crystal	space group	system	method	remark	result
VSn7O16	Immm	-	r2SCANh	-	D_calc 6.75 g/cm^3; energy above the lowest-energy combination of other phases 14 meV/atom
In2Mn5Si	I4/mmm	(114) surface plane	PET-MAD, on structures that it relaxed and DFT didn't	on the second side of (114), next to Mn	N2 dissociation barrier from the adsorbed state, with energies and relaxed structures from a machine-learned interatomic potential 0.79 eV; transition-state energy for N2 dissociation (MLIP energies and geometries) -1.35 eV
Ta6Ca4O19	I23	-	DD-r2SCANH with spin-orbit coupling	-	Eg^dir − Eg (DD-r2SCANH) 0.00 eV
InPt	P6/mmm	-	r2SCAN+rVV10	-	net spin moment 0.00 Bohr magnetons per atom
CuMnZr4	I422	-	r2SCAN	-	average surface energy γ_avg of the Wulff particle 1.69 J/m2; particle flatness (Wulff model) 1; elongation of the Wulff shape 1.04; sphericity of the equilibrium crystal shape 0.97; E_f of a 5 nm nanoparticle 0.204 eV/atom
MnPd7P2	I4/mmm	(103) surface	r2SCAN	-	electron work function 4.50 eV
ordered IrAs2.875P0.125	Pm	-	r2SCAN	-	bulk modulus B0 145 GPa
Ni5Na4O10	P-1	-	r2SCAN+U+rVV10	-	G-modulus 72 GPa; Young's modulus 181 GPa